DFT results

When Cs3RbTlAl3S8 [P-1] is calculated with r²SCAN, the enthalpy of formation is -1.36 eV/atom.
We ran r²SCAN on InGaF4 [Cc] and found that its enthalpy of formation is -2.56 eV/atom.
We ran r²SCAN on Th3Bi [P4/nmm] (no spin) and found that its enthalpy of formation is -0.24 eV/atom.
When Sr5Si2BrF [I4/mcm] is calculated with r²SCAN, the enthalpy of formation is -1.33 eV/atom.
We ran r²SCAN+rVV10 on Gd2SiO5 [P2_1/c] and found that its enthalpy of formation is -3.63 eV/atom.
We ran r²SCAN+rVV10 on Te4S5 [C2] and found that its enthalpy of formation is 0.03 eV/atom.
We ran r²SCAN+rVV10 on Sr6Nb2O11 [P1] and found that its enthalpy of formation is -3.20 eV/atom.
When LiSnP [R3m] is calculated with r²SCAN+rVV10, the enthalpy of formation is -0.36 eV/atom.
We ran r²SCAN on Mn3Nb7O14 [Cmcm] and found that its enthalpy of formation is -2.46 eV/atom.
We ran r²SCAN+rVV10 on AsS3 [R32] and found that its enthalpy of formation is -0.02 eV/atom.
When Ga2ZrSe2S2 [R3m] is calculated with r²SCAN, the enthalpy of formation is -1.16 eV/atom.
We ran r²SCAN on BaPt4Al4 [P4/nmm] and found that its enthalpy of formation is -0.97 eV/atom.
We ran r²SCAN on ZrAsP [Pmma] and found that its enthalpy of formation is -1.00 eV/atom.
When Ca2MgWO6 [R3] is calculated with r²SCAN+U, the enthalpy of formation is -2.98 eV/atom.
We ran r²SCAN on Cu2ZnO4 [Fd-3m] and found that its enthalpy of formation is -0.93 eV/atom.
We ran r²SCAN on Pd2Cu8AgAu13 [Cmmm] and found that its enthalpy of formation is -0.08 eV/atom.
When CsCaGeTe3 [P-31m] is calculated with r²SCAN+rVV10, the enthalpy of formation is -1.06 eV/atom.
We ran r²SCAN on Pb2ZnSi2O7 [C2/c] and found that its enthalpy of formation is -2.25 eV/atom.
We ran r²SCAN+rVV10 on Sc5Zr4N10 [C2/m] and found that its enthalpy of formation is -2.07 eV/atom.
When Lu2YO3(OH)Se [R-3m] is calculated with optB86b-vdW, the enthalpy of formation is -3.00 eV/atom.
We ran r²SCAN on Cr3Si-type Nb3Pt and found that its enthalpy of formation is -0.46 eV/atom.
When SnMoO4 [I4_1md] is calculated with SCAN, the enthalpy of formation is -1.91 eV/atom.
We ran rev-vdW-DF2 on Cs3Li2GeAsP2 [Cm] and found that its enthalpy of formation is -0.54 eV/atom.
We ran r²SCAN+U on Cu7V12O33 [P-1] and found that its enthalpy of formation is -1.97 eV/atom.